Computed values

wurtzite AlN in P6_3mc, pair made of Zr on the Al site and O on the N site, charge +1, spin 1/2, about Cs symmetry, nucleus: Al with 4 N at 1.86 to 1.93 Å, 2.95 Å from the atom with the most spin, mean of 2 alike by DD-PBE0 on HSE06 geometries (remark: the isotropic part lacks core polarization) → ²⁷Al Fermi contact coupling A_iso 6.22 MHz, ²⁷Al dipolar hyperfine coupling b (A∥ = a_iso + 2b) -0.45 MHz
alpha-Al2O3 in R-3c, Os on the Al site, charge +1, spin 1, about C1 symmetry, nucleus: Al with 6 O at 1.85 to 1.97 Å, 3.3 Å from the atom with the most spin by HSE (remark: not fully relaxed; the isotropic part lacks core polarization) → ²⁷Al Fermi contact coupling A_iso 7.85 MHz, ²⁷Al dipolar hyperfine coupling b (A∥ = a_iso + 2b) 1.10 MHz